Calculated properties

compound & space group & case & method & remark & result \\
\hline
NbZn$_{2}$Tl & P4/mmm & - & LDA & - & cell volume per atom 16.2 Å^3/atom \\
HfMn$_{3}$Ga$_{8}$ & P3m1 & - & GGA-PBEsol & - & cell volume per atom 15.7 Å^3/atom \\
wurtzite ZnSe & P63mc & +3% uniaxial strain along [11-20], other dimensions held & Stillinger-Weber (force field) & - & E(ε) − E(0) 6.794 meV/atom; applied uniaxial stress (σ > 0 for tension) 3.269 GPa \\
Si7C & Pm & - & r²SCAN & - & cell volume per atom 17.3 Å^3/atom \\
PtLi$_{7}$ & Fm$\bar{3}$m & - & optB88-vdW & doubtful: it includes the strain energy of another functional's geometry & E$_{f}$ -0.21 eV per atom \\
Sr2ZrSnO6 & Fm-3m & - & LDA+U & - & computed E$_{g}$ (direct) 4.316 eV \\
Pu & Fm$\bar{3}$m & - & HSE & not the ground state & net magnetic moment μ 5.62 μB per atom \\
RhSn$_{2}$ & I4/mcm & (110) plane strained biaxially by +1% & r²SCAN & - & electronic DOS in a window of about ±0.2 eV centered on the Fermi energy 0.391 states/eV per atom; E(ε) − E(0) 2.206 meV/atom; half-trace of the in-plane stress tensor (compression negative) 2.011 GPa \\
Pb$_{2}$SeS$_{3}$ & Pmc2$_{1}$ & - & SG4 & doubtful: it includes the strain energy of another functional's geometry & E$_{f}$ -0.28 eV per atom \\
4Ha-TaSe$_{2}$ & - & shear strain of +5.4% between the [1$\bar{1}$00] and [0001] directions & r²SCAN+D3(BJ) & - & average nearest-neighbor distance 2.591 angstrom; minimum first-shell distance around Se 2.590 angstrom; maximum first-shell Se–neighbour separation r$_{max}$ 2.597 angstrom \\
CaMnAu$_{2}$ & Fm$\bar{3}$m & - & r²SCAN & - & lowest zone-centre optic mode frequency (negative when imaginary) 54.30 1/cm \\
KLiTlAs & R3m & - & GGA-PBEsol & - & computed E$_{g}$ (direct) 0.875 eV \\